Calculations on CdGeZn in Cmcm, #63 with AM05 (remark: doubtful: the cell's symmetry or starting geometry may have kept it from a lower structure) yield a lowest optical phonon at the zone centre (negative if imaginary) of -80.68 cm⁻¹.
Calculations on TiGe in Cmcm with optB88-vdW yield a density of states within about 0.2 eV of the Fermi level of 0.571 states/eV per atom and a mean Fermi velocity of 2.716 10⁵ m/s.